When MoO2Cl2 adsorbed on Si(100)-(2×1), with one H on each dimer atom (coverage 0.85 per nm², intact) is calculated with ωB97M-V//r²SCAN+rVV10 (remark: not checked against measurements; at best metastable, as a reacted form is lower in r2SCAN+rVV10), the adsorption energy (negative if bound) is -0.51 eV.
We ran r²SCAN+rVV10 on the band of the Hf-Cl stretch of Cl bonded to Hf (one mode per cell) at the reacting site after the step N-H* + HfCl4 → N-HfCl3* + HCl on AlN(10-10), with one NH2 on each top Al and one H on each top N (0.9 nm² cell) (remark: not checked against measurements; noisy force constants; the product may have lower forms; less sure, as it couples to atoms that were held) and found that its infrared intensity (per cell, field normal to the surface) is 28 km/mol.
When the dipolar dissociation (DD) channel e⁻ + GaClBr2 → Cl⁻ + [GaBr2]⁺ + e⁻ (gas phase) is calculated with PBE0-D3(BJ)//ωB97X-D3(BJ) (remark: not checked against measurements), the thermochemical threshold energy at 0 K is 8.32 eV.
When the F–Si complex (F_i–Si_Ga) in InGaZnO4 (No. 10) (Ga and Zn ordered in rows, charge +1, spin 1/2, about C1 symmetry, nucleus: O with 1 Ga at 1.87 Å and 2 Zn at 1.96 to 2.05 Å, 2.25 Å from the atom with the most spin) is calculated with HSE (remark: a lower, rearranged state exists), the isotropic ¹⁷O hyperfine coupling a is -77.8 MHz, the axial ¹⁷O hyperfine coupling b (A∥ = a + 2b) is -53.7 MHz, the quadrupole coupling eQVzz/h of ¹⁷O is -4.30 MHz, the field-gradient asymmetry η is 0.76, the net spin on the atom (in its Voronoi cell) is 0.322 electrons and the net s spin on the atom (in its PAW sphere) is 0.012 electrons.
We ran transition-state theory on rev-vdW-DF2//r²SCAN+rVV10 on the reaction O-H* + Ru(EtCp)(dmpd) → O-Ru(EtCp)* + Hdmpd (Ru(EtCp)(dmpd) = (2,4-dimethylpentadienyl)(ethylcyclopentadienyl)ruthenium) at a full inhibitor layer of (dimethylamino)trimethylsilane (bound by SiMe3(NMe2) + H* → SiC3H9* + C2H7N; 2.8 per nm²), less one molecule per cell, on a-SiO2 (4.1 OH/nm²) (lateral cell area 1.45 nm², under 10 Pa of gas) (remark: not checked against measurements; from a constrained structure, not a true saddle; one patch of a glass that a learned potential made; the slab has a lower form; the top may be a constrained point on the way into the layer; with estimated vibrations) and found that its log10 of the net rate per site in s⁻¹, ignoring competing reactions (150 °C) is -16.5, its log10 of the net rate per site in s⁻¹, ignoring competing reactions (250 °C) is -13.7 and its log10 of the net rate per site in s⁻¹, ignoring competing reactions (350 °C) is -11.7.
When an O atom (bonded to 1 In, 2 Ga and 1 Zn; 2.84 Å from the defect) at an O vacancy holding one H (charge -1; as H on metal; the missing O was bonded to 1 Ga and 2 Zn; nearest metals Zn at 2.0 Å, Zn at 2.0 Å, Ga at 2.1 Å, In at 2.6 Å and Ga at 3.3 Å) in amorphous 5:1:3 indium-gallium-zinc oxide is calculated with r²SCAN (remark: such values missed their lab check; a learned potential made the glass; metals trap two of the electrons, and in HSE06 such forms are almost never as stable as charge +1), the quadrupole coupling C_Q of ¹⁷O is 3.24 MHz and the field-gradient asymmetry η is 0.87.
When IrO3(ads) on Ir(211) is calculated with r²SCAN+rVV10//rev-vdW-DF2 (remark: the same calculation in rev-vdW-DF2 missed its lab check on binding energies), the harmonic free energy of adsorption at 10 Pa (200 °C) is -3.68 eV, the harmonic free energy of adsorption at 10 Pa (300 °C) is -3.39 eV and the harmonic free energy of adsorption at 10 Pa (400 °C) is -3.11 eV.
When Cu on Ti's site in anatase TiO2 (I41/amd) (in its lowest form at each charge) is calculated with DD-r²SCAN (remark: not checked against measurements), the transition level above valence band (-1/-2) is 2.03 eV, the pressure coefficient of the transition level's height above the valence band (-1/-2) is 25 meV/GPa and the pressure coefficient of the transition level's depth below the conduction band (-1/-2) is -27 meV/GPa.
When the reaction H2(g) + Cl* → H* + HCl(g) (exchange with a surface group; the molecule's H atom bonds to the surface group's Cl atom, and the rest of the molecule stays on the surface) at a surface Ga atom on otherwise H-covered GaN(0001) (H on three top atoms in four, a neighbouring Ga bears H, 1.05 nm² cell) is calculated with r²SCAN+rVV10, the zero-point correction to the adsorption energy before reaction is 0.11 eV and the zero-point correction to the reaction energy (from the separated reactants to the separated products) is 0.07 eV.
When an C atom in an interstitial site of the asymmetric 86° (8 -9 1 5)/(4 -3 -1 -15) GB in hcp Ru (site ranked 35 of 84 by stability with a machine-learned interatomic potential (1 = most stable), 0.97 solute atoms/nm²) is calculated with PBEsol + Landauer transport (remark: the same calculation in r2SCAN missed its lab check on pure metals' clean boundaries), the specific resistance added to the clean boundary's is 0.051 fΩ m², the specific resistance is 0.867 fΩ m², the mean electron reflection probability (incident from the (8 -9 1 5) grain) is 55.7 %, the mean electron reflection probability (incident from the (4 -3 -1 -15) grain) is 61.4 % and the Landauer conductance per area is 0.6760 ×10¹⁵ S/m².
When a vacancy of N next to interstitial H in β-Si3N4 (P63/m) (charge +1, spin 1/2, on the N site with 3 Si at a mean 1.73 Å, about Cs symmetry, nucleus: Si with 1 H at 1.54 Å and 3 N at 1.70 to 1.71 Å, 3.38 Å from the atom with the most spin) is calculated with PBEsol on HSE06 geometries (remark: this charge is never the stable one; the isotropic part lacks core polarization), the isotropic ²⁹Si hyperfine coupling a is -247 MHz and the axial ²⁹Si hyperfine coupling b (A∥ = a + 2b) is -21.8 MHz.
We ran RPBE ΔSCF on r²SCAN+rVV10 geometries on a surface Si atom (bonded to 4 Ni and Si, and to Si of the adsorbate; 0.1 Å above the adsorbate-free surface's top heavy atom) beside intact adsorbed SiH3 on clean NiSi(010) (Pnma setting, b the shortest axis) (areal coverage of 0.89 per square nanometer) (remark: its lab check passed, but had no case like this; the thin slab distorts; the surface is metastable, as it has a lower form; at best metastable, as a reacted form is lower) and found that its core-level Si 2p3/2 binding energy (from the Fermi level, calibrated to one measured line) is 99.33 eV and its core-level Si 2p3/2 binding-energy shift (relative to the substrate's own line) is -0.34 eV.